According to HSE06, ordered Mg0.25Cd0.75S (P-43m) has a largest eigenvalue of the κl tensor at 300 K (HSE06 + BTE) of 10.13 W/mK and a relative increase in HSE06 κph at T = 300 K with all elements monoisotopic of 3.3 %.

At the HSE06 level, Al2SbP (I-42d) shows a largest eigenvalue of the κl tensor at 300 K (HSE06 + BTE) of 32.76 W/mK.

According to HSE06, CuHg2BS4 (I-4) has a largest eigenvalue of the κl tensor at 300 K (HSE06 + BTE) of 1.19 W/mK.

According to HSE06+D3, BiLuTe3 (R3m) (temperature: 300) has a largest eigenvalue of the κl tensor at 300 K (HSE06 + BTE) of 3.27 W/mK, a direction-averaged LTC in the isotopically pure limit at 300 K (phonon BTE at the HSE06 level) of 2.79 W/mK, a four-phonon scattering rate normalized to the total rate for heat-carrying phonons at 300 K (BTE at the HSE06 level) of 6.8 %, a mean free path above which phonons carry half of the heat at 300 K (Boltzmann transport, HSE06) of 37.4 nm, a κph(300 K) along a from HSE06 Boltzmann transport calculations of 3.27 W/mK and a HSE06-BTE κl ∥ b at 300 K of 3.27 W/mK.

At the HSE06 level, CdGaSbTe (R3m) (temperature: 300) shows a largest eigenvalue of the κl tensor at 300 K (HSE06 + BTE) of 8.64 W/mK, a direction-averaged LTC in the isotopically pure limit at 300 K (phonon BTE at the HSE06 level) of 8.18 W/mK, a four-phonon scattering rate normalized to the total rate for heat-carrying phonons at 300 K (BTE at the HSE06 level) of 18.0 %, a mean free path above which phonons carry half of the heat at 300 K (Boltzmann transport, HSE06) of 65.2 nm, a κph(300 K) along a from HSE06 Boltzmann transport calculations of 8.64 W/mK and a HSE06-BTE κl ∥ b at 300 K of 8.64 W/mK.

At the HSE06 level, LiTa3O8 (C2/c) shows a largest eigenvalue of the κl tensor at 300 K (HSE06 + BTE) of 3.41 W/mK.

At the HSE06 level, AlSr3N3 (P63/m) shows a largest eigenvalue of the κl tensor at 300 K (HSE06 + BTE) of 6.58 W/mK and a relative increase in HSE06 κph at T = 300 K with all elements monoisotopic of 0.3 %.

According to HSE06, Al2GeO5 (Cmcm) has a largest eigenvalue of the κl tensor at 300 K (HSE06 + BTE) of 10.23 W/mK.